Relaxed structures from a DFT study of interstitial O near the interface of HfO2/SiO2 on Si(110)

They can include metastable forms and reference structures, such as a clean host or a free molecule. Learned potentials proposed many of the starting structures, and made any amorphous part.

A periodic cell (H4Hf34O131Si122, charge -1, net moment 1 μB), relaxed in r2SCAN:
291
Lattice="10.8885 0 0 0 11.549 0 -0.6497 0.8591 35.8661" pbc="T T T"
Si 2.407 5.888 0.173
Si 6.763 3.996 0.332
Si 8.021 6.035 0.27
Si 1.185 7.944 0.319
Si 6.717 8.014 0.26
Si 2.547 9.9 0.256
Si 7.916 10.072 0.344
Si 6.508 0.411 0.526
Si 8.109 2.087 0.507
Si 2.593 2.173 0.468
Si 1.111 3.978 0.537
Si 1.236 0.267 0.556
Si 3.933 6.003 2.078
Si 5.309 7.948 2.182
Si 3.893 9.843 2.225
Si 5.361 4.108 2.259
Si 9.336 6.017 2.268
Si 10.725 7.952 2.28
Si 9.333 9.891 2.275
Si 5.189 0.247 2.401
Si 10.767 0.209 2.445
Si 9.436 2.137 2.413
Si 3.94 2.221 2.372
Si 10.695 4.093 2.443
Si 2.592 6.02 4.107
Si 6.659 4.108 4.219
Si 8.005 6.032 4.204
Si 1.19 7.926 4.207
Si 6.614 7.929 4.165
Si 2.566 9.83 4.195
Si 7.992 9.842 4.214
Si 1.246 0.224 4.302
Si 6.637 0.22 4.251
Si 2.544 2.193 4.259
Si 7.982 2.152 4.253
Si 1.206 4.124 4.306
Si 5.274 4.087 6.122
Si 3.907 6.006 6.089
Si 9.356 6.019 6.133
Si 5.27 7.918 6.096
Si 10.734 7.921 6.144
Si 3.923 9.84 6.131
Si 9.355 9.84 6.149
Si 5.266 0.222 6.158
Si 10.713 0.218 6.155
Si 3.924 2.163 6.155
Si 9.361 2.156 6.173
Si 10.709 4.09 6.211
Si 1.199 0.209 8.041
Si 6.634 4.072 8.044
Si 2.553 5.968 8.049
Si 7.975 6.005 8.029
Si 6.598 7.916 8.03
Si 6.617 0.218 8.079
Si 2.553 2.142 8.068
Si 7.986 2.14 8.098
Si 1.183 4.061 8.137
Si 1.211 7.917 8.066
Si 2.566 9.84 8.068
Si 7.97 9.828 8.066
Si 9.38 6.002 9.907
Si 5.199 7.875 9.931
Si 10.663 11.735 9.885
Si 9.373 2.127 10.015
Si 3.898 2.16 10
Si 5.301 4.042 9.981
Si 3.889 5.928 10.004
Si -0.171 7.918 9.969
Si 3.895 9.837 10.034
Si 9.318 9.811 10.001
Si 5.26 11.762 9.999
Si 10.69 4.073 10.064
Si 1.15 11.782 11.727
Si 2.381 2.213 11.817
Si 6.82 4.005 11.802
Si 8.043 5.985 11.795
Si 6.598 7.826 11.788
Si 2.515 5.935 11.943
Si 1.226 7.867 11.862
Si 7.931 9.739 11.929
Si 6.662 11.759 11.893
Si 8.1 2.062 11.992
Si 2.483 9.856 11.96
Si 0.99 4.082 12.117
Si 5.34 4.099 13.528
Si 5.129 0.432 13.629
Si 3.81 2.336 13.603
Si 0.023 0.511 13.708
Si 5.259 7.979 13.686
Si 4.038 9.939 13.737
Si 3.994 5.981 13.781
Si 9.248 5.998 13.792
Si -0.055 7.703 13.779
Si 9.291 9.392 13.846
Si 9.211 2.038 14.125
Si 10.422 4.054 14.143
O 9.953 10.83 14.16
O 1.347 0.502 14.722
H 5.787 0.682 14.92
H 8.266 6.207 14.892
O 3.267 2.765 15.144
O 6.117 8.274 15.063
O 5.604 3.974 15.208
O 0.856 7.746 15.193
O 3.438 5.457 15.285
O 8.605 8.937 15.268
O 8.271 1.484 15.409
O 3.746 9.778 15.367
O 0.269 4.269 15.648
Si 4.074 4.032 15.836
Si 7.158 9.12 15.947
O 6.927 10.73 16.038
O 0.515 10.145 16.299
Si 1.281 11.566 16.252
Si 0.95 8.613 16.544
Si 7.645 0.541 16.588
Si 3.42 9.925 16.919
O 2.685 11.373 17.029
O 0.448 1.097 17.065
Si -0.108 4.524 17.183
O 2.428 8.66 17.22
O 4.027 3.929 17.435
O 9.426 5.412 17.36
O 7.064 8.476 17.41
O 6.543 1.345 17.512
O 8.791 11.601 17.641
O -0.063 8.075 17.666
O 10.43 3.191 18.028
O 1.086 5.266 18
O 4.53 9.921 18.105
Si 0.457 1.936 18.414
Si 8.656 5.765 18.711
O 7.062 5.875 18.665
O 1.926 2.311 19.014
Si 6.512 1.775 19.082
O 8.992 7.341 19.167
Hf 6.85 7.927 19.234
Si 10.49 8.025 19.22
O 7.3 3.147 19.317
Hf 3.645 3.706 19.338
Hf 9.124 11.139 19.501
Si 1.266 5.566 19.604
O -0.137 1.05 19.678
O 5.001 2.04 19.73
O 4.764 7.895 19.683
Si 4.229 9.477 19.653
O 2.852 5.588 19.86
O 7.733 9.616 19.912
O 7.261 0.606 19.976
O 0.604 7.011 19.975
O 10.388 9.454 19.979
O 9.004 4.982 20.091
O 2.735 9.795 20.132
O 0.589 4.394 20.484
O 5.023 4.754 20.501
Hf 7.003 4.532 20.709
O 5.242 10.112 20.743
O 6.686 6.691 21.034
Hf 1.613 1.464 21.071
O 2.996 2.954 21.14
Hf 4.473 6.615 21.408
Hf 6.918 10.756 21.614
O 9.033 11.288 21.551
O 3.18 12.024 21.783
Hf 10.099 4.663 21.925
Hf 4.595 2.099 21.965
O 3.081 7.953 22.025
O 0.726 11.198 21.993
O 6.4 3.043 22.051
O 9.534 7.427 22.087
Hf 2.482 9.991 22.136
Hf 9.983 9.419 22.23
O 8.074 5.008 22.533
O 7.794 9.196 22.615
O 5.656 12.004 22.624
O 9.452 2.869 22.679
O 1.018 2.163 22.826
O 3.393 5.564 22.804
Hf 7.726 7.106 22.823
O 0.937 8.773 22.944
O 0.515 5.547 23.008
O 5.598 7.398 23.107
Hf 10.14 0.873 23.221
Hf 1.781 6.977 23.46
O 3.762 2.881 23.722
Hf 7.586 2.914 23.742
O 3.78 10.02 23.754
O 8.235 0.974 23.89
O 9.798 10.486 23.895
O 5.984 4.685 24.443
Hf 4.016 4.821 24.533
Hf 4.874 8.494 24.615
O 6.282 10.132 24.623
Hf 4.965 11.683 24.571
Hf 1.905 2.292 24.739
O 6.053 1.877 24.79
O 8.342 6.718 24.758
O 3.328 7.125 24.842
O 0.187 1.146 25.007
O 3.124 0.768 25.257
O 2.079 4.275 25.268
O 0.684 6.813 25.37
Hf 8.275 10.547 25.397
O 7.961 3.52 25.645
Hf 7.152 5.447 26.018
O 5.869 7.087 25.998
O 9.702 9.218 26.002
Hf 9.796 7.34 26.129
O 8.871 12.036 26.482
O 3.895 5.413 26.646
O 4.506 9.242 26.598
O 5.263 11.813 26.633
Hf 6.448 2.342 26.735
Hf 1.753 5.676 26.801
O 1.594 2.054 26.885
Hf -0.109 12.077 27.047
O 7.366 9.842 27.065
O 4.399 2.572 27.174
O 8.575 6.143 27.338
Hf 3.252 0.802 27.411
O 6.235 4.273 27.406
O 1.738 10.844 27.374
Hf 4.459 7.342 27.456
O 0.142 4.677 27.567
O 2.444 7.547 27.61
Hf 5.725 10.211 27.918
O -0.133 7.428 27.995
Hf 1.119 9.048 28.265
Hf 4.399 4.181 28.419
O 6.802 1.647 28.52
O -0.438 1.767 28.482
O 2.459 4.558 28.474
O -0.506 10.463 28.462
Hf 1.034 3.05 28.707
O 5.357 8.504 28.933
Hf 9.771 5.683 28.987
O 4.904 6.061 29.023
O 4.294 11.444 29.015
O 2.632 1.84 29.261
O 8.024 11.296 29.644
O 8.252 4.631 29.729
Si 9.493 10.64 29.817
Si 7.302 1.163 29.966
O 0.194 4.354 30.131
O 1.733 8.986 30.075
O 4.688 3.298 30.307
O 9.189 9.163 30.293
Hf 4.103 1.148 30.595
O 8.339 2.197 30.619
Hf 5.356 7.219 30.635
O 9.744 6.747 30.656
O 6.029 0.914 30.921
O -0.496 11.48 30.857
O 7.222 7.534 31.046
Si 8.171 3.746 31.073
Si 8.782 7.91 31.205
O 3.99 8.407 31.361
Si 2.395 8.49 31.489
O 0.426 2.312 31.609
Si 0.055 3.9 31.703
Si 5.188 4.046 31.714
O 4.822 5.594 31.702
O 6.786 3.902 31.88
O 1.8 7.034 31.878
Si -0.234 0.898 32.112
O 9.391 4.083 32.108
O 3.281 11.769 32.107
O 1.105 4.663 32.659
O 9.005 8.378 32.736
O 1.996 9.502 32.672
O 4.416 3.099 32.803
O 9.277 1.133 32.916
Si 2.272 11.026 33.136
O 0.847 11.775 33.085
Si 1.287 6.209 33.165
O -0.187 6.649 33.626
Si 9.59 7.716 34.072
Si 4.355 3.078 34.442
O 2.271 6.44 34.45
Si 8.975 1.19 34.5
O 2.748 10.968 34.691
O 8.149 2.531 34.902
O 2.81 3.1 34.913
O 5.125 4.434 34.917
O 8.425 6.928 34.863
H 5.165 8.853 34.932
O 8.204 11.366 34.905
O 5.037 1.712 34.996
O -0.609 8.868 34.975
O -0.482 1.314 35.2
H -0.479 4.665 35.259

A periodic cell (H4Hf34O131Si122, charge -1, net moment 1 μB), relaxed in r2SCAN:
291
Lattice="10.8885 0 0 0 11.549 0 -0.6497 0.8591 35.8661" pbc="T T T"
Si 2.391 5.893 0.17
Si 6.696 8.018 0.241
Si 6.746 4.001 0.322
Si 8.004 6.04 0.256
Si 1.17 7.949 0.318
Si 2.53 9.904 0.255
Si 7.897 10.074 0.321
Si 6.489 0.414 0.508
Si 8.091 2.09 0.498
Si 2.572 2.178 0.452
Si 1.09 3.983 0.522
Si 1.219 0.271 0.554
Si 3.913 6.008 2.073
Si 5.342 4.113 2.249
Si 5.288 7.953 2.162
Si 3.872 9.847 2.222
Si 9.318 9.897 2.247
Si 9.315 6.023 2.255
Si 10.708 7.956 2.273
Si 10.752 0.216 2.445
Si 5.164 0.255 2.377
Si 9.418 2.142 2.405
Si 3.916 2.231 2.358
Si 10.676 4.1 2.427
Si 2.569 6.026 4.098
Si 6.595 7.936 4.137
Si 6.617 0.226 4.217
Si 2.52 2.203 4.248
Si 7.958 2.157 4.242
Si 6.639 4.114 4.21
Si 7.98 6.038 4.187
Si 1.172 7.934 4.202
Si 2.545 9.839 4.192
Si 7.971 9.85 4.175
Si 1.227 0.233 4.309
Si 1.182 4.133 4.292
Si 5.247 0.232 6.117
Si 3.904 2.173 6.141
Si 5.261 4.094 6.118
Si 3.885 6.012 6.083
Si 9.324 6.028 6.12
Si 5.249 7.922 6.067
Si 10.707 7.926 6.14
Si 3.903 9.847 6.127
Si 9.329 9.85 6.106
Si 10.691 0.227 6.163
Si 9.331 2.161 6.167
Si 10.675 4.099 6.188
Si 6.593 0.232 8.032
Si 2.513 2.161 8.037
Si 2.521 5.972 8.04
Si 7.955 6.011 8.027
Si 6.575 7.918 7.996
Si 7.935 9.832 8.008
Si 1.186 0.218 8.05
Si 7.971 2.146 8.1
Si 1.15 4.07 8.104
Si 6.611 4.076 8.052
Si 1.182 7.919 8.069
Si 2.532 9.838 8.063
Si 5.155 0.242 9.89
Si 9.386 6.003 9.894
Si 5.156 7.878 9.876
Si 9.309 9.832 9.91
Si 10.682 11.729 9.924
Si 9.374 2.122 10.021
Si 3.813 2.177 9.989
Si 5.26 4.044 9.983
Si 10.694 4.076 10.05
Si 3.845 5.931 10.003
Si -0.175 7.93 9.989
Si 3.847 9.835 10.034
Si 6.619 7.835 11.662
Si 7.809 9.848 11.708
Si 6.53 11.82 11.744
Si 6.813 4.032 11.784
Si 8.058 6.004 11.781
Si 1.093 11.719 11.848
Si 2.331 2.167 11.859
Si 1.209 7.875 11.922
Si 8.034 2.051 11.957
Si 2.532 5.955 11.995
Si 2.516 9.832 12.029
Si 1.004 4.081 12.105
O 8.583 9.866 13.149
Si 5.353 4.099 13.523
Si 5.126 0.454 13.596
Si 3.795 2.354 13.615
Si 5.47 8.001 13.65
Si 4.087 6.031 13.816
Si 9.248 6.021 13.799
Si 4.173 9.899 13.774
Si -0.105 11.819 13.85
Si 0.008 7.713 13.918
Si 9.143 1.925 14.095
Si 10.402 4.004 14.083
Si 9.754 9.709 14.272
H 5.977 0.747 14.754
O 6.588 8.34 14.824
O 1.18 0.665 14.877
H 8.267 6.18 14.91
O 3.273 2.809 15.156
O 5.642 3.946 15.199
O 3.54 5.505 15.326
O 1.007 7.493 15.273
O 8.22 1.515 15.443
O 4.077 9.614 15.427
O 0.271 4.249 15.571
O 8.937 9.322 15.663
Si 4.123 4.047 15.85
Si 7.339 9.216 15.948
O 0.783 9.965 16.023
O 6.872 10.775 16.07
Si 1.363 11.46 16.273
Si 1.152 8.472 16.542
Si 7.584 0.585 16.628
Si 3.599 9.885 16.919
O 2.855 11.328 16.862
Si -0.09 4.418 17.119
O 2.607 8.617 17.241
O 7.033 8.468 17.342
O 0.501 0.586 17.43
O 4.072 3.921 17.448
O 9.427 5.268 17.358
O 6.481 1.381 17.547
O 0.099 8.124 17.698
O 8.73 11.661 17.686
O 10.527 2.982 17.806
O 1.063 5.173 17.982
O 4.615 9.971 18.183
Si 0.487 1.8 18.466
O 7.079 5.863 18.643
Si 8.673 5.739 18.683
O 1.951 2.237 19.028
O 9.02 7.338 19.048
Si 6.507 1.777 19.126
Hf 6.856 7.92 19.175
Si 10.52 8.009 19.213
Hf 3.657 3.701 19.347
O 7.325 3.134 19.352
Hf 9.117 11.14 19.52
Si 1.235 5.489 19.585
O 4.778 7.896 19.681
Si 4.244 9.477 19.699
O -0.196 1.129 19.811
O 5.005 2.051 19.779
O 2.817 5.544 19.838
O 7.71 9.605 19.898
O 7.242 0.591 20.008
O 0.562 6.928 19.971
O 10.381 9.431 19.986
O 9.014 5.003 20.089
O 2.737 9.804 20.135
O 0.565 4.298 20.454
O 5.03 4.784 20.483
Hf 7.009 4.546 20.71
O 5.211 10.08 20.847
O 6.714 6.707 21.017
Hf 1.608 1.496 21.112
O 3 2.974 21.159
Hf 4.503 6.635 21.426
Hf 6.912 10.747 21.645
O 9.029 11.268 21.562
O 3.178 12.043 21.822
Hf 10.104 4.636 21.916
Hf 4.592 2.112 21.994
O 3.097 7.961 22.022
O 0.734 11.209 22.015
O 6.389 3.072 22.065
O 9.549 7.436 22.079
Hf 2.496 10.006 22.144
Hf 9.995 9.421 22.239
O 8.088 5.011 22.525
O 7.81 9.195 22.635
O 5.665 12.02 22.641
O 9.441 2.859 22.69
O 3.41 5.569 22.8
Hf 7.745 7.109 22.812
O 1.009 2.194 22.861
O 0.952 8.776 22.941
O 0.533 5.542 22.965
O 5.614 7.399 23.105
Hf 10.143 0.873 23.238
Hf 1.79 6.975 23.446
O 3.757 2.895 23.745
Hf 7.581 2.908 23.749
O 3.781 10.023 23.77
O 8.233 0.964 23.9
O 9.811 10.488 23.908
O 5.982 4.692 24.448
Hf 4.016 4.837 24.543
Hf 4.883 8.496 24.619
O 6.287 10.137 24.618
Hf 4.962 11.684 24.582
O 6.049 1.882 24.797
Hf 1.906 2.306 24.762
O 8.348 6.714 24.751
O 3.337 7.128 24.832
O 0.186 1.152 25.022
O 3.124 0.774 25.269
O 2.076 4.291 25.278
O 0.687 6.81 25.352
Hf 8.279 10.55 25.4
O 7.96 3.523 25.647
Hf 7.154 5.452 26.016
O 5.872 7.093 26
O 9.701 9.213 26.008
Hf 9.801 7.337 26.12
O 8.873 12.036 26.489
O 4.517 9.25 26.597
O 5.267 11.821 26.641
Hf 6.442 2.352 26.741
O 3.891 5.428 26.653
Hf 1.745 5.69 26.811
O 1.595 2.063 26.898
O 7.366 9.846 27.065
Hf -0.11 12.084 27.056
O 4.396 2.581 27.179
O 8.576 6.151 27.335
Hf 3.253 0.808 27.422
O 6.233 4.284 27.406
O 1.739 10.851 27.381
Hf 4.463 7.353 27.46
O 0.139 4.676 27.567
O 2.45 7.564 27.605
Hf 5.731 10.22 27.926
O -0.114 7.415 27.981
Hf 1.118 9.054 28.264
Hf 4.396 4.193 28.42
O 6.799 1.657 28.524
O -0.439 1.774 28.491
O 2.455 4.569 28.48
O -0.509 10.466 28.463
Hf 1.032 3.057 28.718
O 5.356 8.515 28.939
Hf 9.768 5.686 28.985
O 4.903 6.072 29.027
O 4.297 11.454 29.023
O 2.631 1.846 29.27
O 8.019 11.305 29.642
O 8.247 4.638 29.729
Si 9.487 10.646 29.817
Si 7.3 1.173 29.97
O 0.191 4.367 30.132
O 1.729 8.991 30.073
O 4.69 3.309 30.302
O 9.176 9.167 30.283
Hf 4.103 1.159 30.605
O 8.338 2.207 30.62
O 9.741 6.757 30.648
Hf 5.35 7.228 30.641
O 6.029 0.924 30.928
O -0.5 11.482 30.859
O 7.217 7.535 31.047
Si 8.166 3.756 31.074
Si 8.777 7.916 31.201
O 3.984 8.418 31.365
Si 2.388 8.499 31.49
O 0.42 2.322 31.598
Si 0.05 3.91 31.703
Si 5.184 4.055 31.711
O 4.816 5.603 31.704
O 6.782 3.912 31.881
O 1.794 7.043 31.876
Si -0.238 0.909 32.107
O 9.387 4.093 32.108
O 3.279 11.774 32.111
O 1.1 4.67 32.66
O 9.002 8.39 32.728
O 1.983 9.513 32.668
O 4.404 3.102 32.79
O 9.273 1.148 32.908
Si 2.265 11.035 33.138
O 0.845 11.794 33.084
Si 1.279 6.218 33.164
O -0.196 6.657 33.62
Si 9.579 7.724 34.067
Si 4.339 3.081 34.43
O 2.262 6.45 34.448
Si 8.956 1.194 34.49
O 2.737 10.973 34.693
O 8.136 2.537 34.894
O 2.794 3.1 34.899
O 5.107 4.437 34.907
O 8.41 6.935 34.85
H 5.147 8.856 34.911
O 8.171 11.371 34.872
O 5.025 1.714 34.974
O -0.624 8.874 34.972
O -0.509 1.298 35.205
H -0.501 4.675 35.243

A periodic cell (H4Hf34O131Si122, charge -2), relaxed in r2SCAN:
291
Lattice="10.8885 0 0 0 11.549 0 -0.6497 0.8591 35.8661" pbc="T T T"
Si 2.427 5.918 0.184
Si 6.782 4.028 0.334
Si 8.038 6.066 0.281
Si 1.204 7.973 0.326
Si 6.739 8.05 0.267
Si 2.565 9.929 0.266
Si 7.942 10.105 0.354
Si 6.534 0.444 0.535
Si 8.133 2.121 0.509
Si 2.615 2.206 0.479
Si 1.258 0.302 0.56
Si 1.131 4.01 0.55
Si 3.955 6.036 2.086
Si 5.33 7.979 2.188
Si 3.915 9.875 2.23
Si 5.382 4.138 2.258
Si 9.352 6.048 2.276
Si 10.742 7.981 2.284
Si 9.353 9.924 2.283
Si 10.787 0.241 2.445
Si 5.211 0.28 2.405
Si 9.455 2.168 2.418
Si 3.961 2.254 2.381
Si 10.713 4.125 2.453
Si 2.607 6.044 4.109
Si 6.674 4.134 4.221
Si 8.018 6.056 4.207
Si 1.207 7.949 4.21
Si 6.629 7.954 4.173
Si 2.58 9.853 4.195
Si 8.007 9.866 4.217
Si 1.262 0.249 4.304
Si 6.652 0.245 4.258
Si 2.556 2.216 4.261
Si 7.995 2.176 4.253
Si 1.222 4.149 4.317
Si 5.28 4.098 6.116
Si 3.914 6.019 6.093
Si 9.362 6.031 6.137
Si 5.275 7.928 6.094
Si 10.739 7.931 6.142
Si 3.929 9.851 6.134
Si 5.268 0.231 6.16
Si 10.719 0.229 6.151
Si 3.931 2.178 6.159
Si 9.37 2.171 6.174
Si 10.714 4.101 6.214
Si 9.365 9.855 6.153
Si 1.203 0.211 8.037
Si 6.634 4.069 8.041
Si 2.551 5.962 8.048
Si 7.971 6.001 8.025
Si 6.604 7.921 8.028
Si 6.616 0.217 8.08
Si 2.549 2.142 8.064
Si 7.986 2.134 8.092
Si 1.178 4.061 8.144
Si 1.211 7.914 8.067
Si 2.563 9.837 8.064
Si 7.971 9.827 8.058
Si 9.367 5.984 9.909
Si 5.197 7.861 9.922
Si 10.654 11.718 9.871
Si 3.885 2.148 9.999
Si 9.361 2.105 10.012
Si 5.291 4.025 9.972
Si 3.89 5.918 9.999
Si 10.705 7.898 9.964
Si 3.891 9.821 10.029
Si 9.311 9.797 9.996
Si 5.247 11.75 9.99
Si 10.675 4.052 10.066
Si 1.129 11.754 11.72
Si 2.361 2.186 11.815
Si 6.803 3.98 11.796
Si 8.025 5.961 11.794
Si 6.581 7.804 11.788
Si 2.509 5.909 11.926
Si 1.214 7.838 11.855
Si 7.914 9.72 11.918
Si 2.462 9.828 11.945
Si 6.645 11.739 11.887
Si 8.087 2.039 11.982
Si 0.977 4.061 12.117
Si 5.323 4.068 13.521
Si 5.112 0.399 13.623
Si 3.792 2.304 13.602
Si 0.001 0.481 13.697
Si 5.233 7.95 13.679
Si 4.013 9.911 13.718
Si 3.977 5.951 13.771
Si 9.235 5.963 13.789
Si -0.075 7.673 13.764
Si 9.272 9.365 13.825
Si 9.194 2.013 14.116
Si 10.411 4.018 14.127
O 9.948 10.791 14.173
O 1.325 0.478 14.721
H 5.764 0.634 14.92
H 8.257 6.167 14.896
O 6.074 8.25 15.075
O 3.255 2.729 15.153
O 5.592 3.946 15.207
O 0.834 7.738 15.189
O 8.576 8.907 15.247
O 3.42 5.426 15.282
O 8.252 1.453 15.41
O 3.706 9.76 15.354
O 0.259 4.241 15.644
Si 4.061 4.004 15.825
Si 7.136 9.09 15.933
O 6.907 10.698 16.059
Si 1.264 11.549 16.248
O 0.491 10.134 16.327
Si 0.931 8.598 16.537
Si 7.628 0.515 16.583
Si 3.399 9.906 16.905
O 2.668 11.354 17.032
O 0.439 1.087 17.067
Si -0.114 4.506 17.172
O 2.408 8.643 17.221
O 4.019 3.909 17.433
O 9.423 5.397 17.362
O 7.061 8.443 17.404
O 6.53 1.322 17.516
O 8.776 11.584 17.645
O -0.077 8.051 17.665
O 10.425 3.182 18.038
O 1.08 5.249 17.998
O 4.515 9.899 18.091
Si 0.452 1.924 18.412
Si 8.654 5.748 18.712
O 7.059 5.852 18.674
O 1.921 2.298 19.016
Si 6.506 1.759 19.08
O 8.985 7.323 19.175
Hf 6.847 7.912 19.223
Si 10.484 8.009 19.218
O 7.292 3.132 19.319
Hf 3.642 3.691 19.33
Hf 9.123 11.128 19.495
Si 1.262 5.553 19.597
Si 4.219 9.464 19.64
O -0.14 1.04 19.681
O 4.996 2.025 19.734
O 4.759 7.883 19.681
O 2.849 5.577 19.857
O 7.727 9.602 19.905
O 7.261 0.595 19.979
O 0.598 6.995 19.976
O 10.383 9.438 19.98
O 9.002 4.966 20.094
O 2.727 9.781 20.129
O 0.589 4.384 20.487
O 5.019 4.741 20.5
Hf 6.999 4.521 20.705
O 5.231 10.106 20.729
O 6.678 6.676 21.037
Hf 1.611 1.457 21.067
O 2.992 2.945 21.142
Hf 4.468 6.603 21.398
Hf 6.911 10.741 21.599
O 9.028 11.275 21.552
O 3.177 12.014 21.782
Hf 10.098 4.657 21.923
Hf 4.591 2.091 21.965
O 3.078 7.944 22.023
O 0.723 11.189 21.993
O 6.396 3.036 22.054
O 9.529 7.415 22.088
Hf 2.479 9.982 22.129
Hf 9.976 9.409 22.227
O 8.072 4.996 22.536
O 7.788 9.184 22.611
O 5.662 11.994 22.618
O 9.451 2.86 22.674
O 1.017 2.154 22.827
O 3.389 5.558 22.804
Hf 7.719 7.096 22.82
O 0.932 8.765 22.941
O 0.512 5.541 23.011
O 5.593 7.394 23.105
Hf 10.14 0.863 23.218
Hf 1.78 6.971 23.456
O 3.757 2.883 23.724
Hf 7.587 2.91 23.739
O 3.778 10.016 23.749
O 8.241 0.972 23.901
O 9.794 10.478 23.893
O 5.982 4.686 24.445
Hf 4.015 4.818 24.532
Hf 4.873 8.492 24.611
O 6.281 10.13 24.623
Hf 4.963 11.681 24.563
Hf 1.904 2.292 24.736
O 6.051 1.875 24.784
O 8.341 6.713 24.757
O 3.326 7.124 24.841
O 0.188 1.139 25.006
O 3.122 0.769 25.256
O 2.077 4.275 25.268
O 0.683 6.813 25.37
Hf 8.274 10.553 25.396
O 7.959 3.52 25.643
Hf 7.152 5.447 26.018
O 5.87 7.09 25.998
O 9.694 9.216 26.002
Hf 9.794 7.34 26.127
O 8.876 12.037 26.484
O 3.896 5.415 26.645
O 4.503 9.244 26.594
O 5.261 11.818 26.628
Hf 6.443 2.343 26.73
Hf 1.754 5.676 26.799
O 1.594 2.059 26.886
Hf -0.107 12.083 27.048
O 7.364 9.852 27.065
O 4.399 2.578 27.173
O 8.575 6.146 27.337
Hf 3.252 0.807 27.41
O 6.237 4.274 27.407
O 1.742 10.847 27.372
Hf 4.459 7.345 27.454
O 0.144 4.683 27.567
O 2.443 7.549 27.609
Hf 5.72 10.216 27.914
O -0.134 7.436 27.994
Hf 1.12 9.053 28.266
Hf 4.401 4.186 28.422
O 6.808 1.647 28.512
O -0.438 1.776 28.48
O 2.461 4.561 28.473
O -0.5 10.472 28.462
Hf 1.034 3.055 28.716
O 5.358 8.508 28.928
Hf 9.775 5.693 28.99
O 4.907 6.067 29.02
O 4.297 11.452 29.013
O 2.635 1.846 29.26
O 8.032 11.302 29.645
O 8.256 4.638 29.726
Si 9.502 10.651 29.82
Si 7.309 1.17 29.961
O 0.201 4.374 30.128
O 1.74 8.993 30.072
O 4.692 3.307 30.308
O 9.205 9.171 30.291
Hf 4.11 1.158 30.597
O 8.344 2.207 30.611
Hf 5.362 7.228 30.635
O 9.742 6.757 30.655
O 6.035 0.921 30.915
O -0.489 11.496 30.855
O 7.227 7.555 31.041
Si 8.178 3.754 31.071
Si 8.789 7.925 31.211
O 3.998 8.419 31.353
Si 2.402 8.5 31.49
O 0.436 2.329 31.588
Si 0.065 3.917 31.702
Si 5.194 4.055 31.719
O 4.832 5.604 31.696
O 6.793 3.912 31.875
O 1.81 7.045 31.875
Si -0.223 0.918 32.109
O 9.399 4.093 32.102
O 3.295 11.775 32.102
O 1.114 4.679 32.657
O 9.013 8.398 32.736
O 2.005 9.518 32.665
O 4.425 3.111 32.806
O 9.294 1.162 32.915
Si 2.285 11.039 33.14
O 0.865 11.796 33.071
Si 1.294 6.227 33.171
O -0.185 6.667 33.608
Si 9.605 7.741 34.078
O 2.278 6.468 34.447
Si 9.001 1.223 34.507
Si 4.375 3.104 34.453
O 2.761 10.988 34.688
O 8.178 2.566 34.9
O 2.83 3.135 34.916
O 5.153 4.462 34.905
O 8.44 6.958 34.867
H 5.189 8.891 34.937
O 8.232 11.4 34.909
O 5.058 1.738 34.999
O -0.579 8.892 34.963
O -0.447 1.347 35.186
H -0.454 4.701 35.265
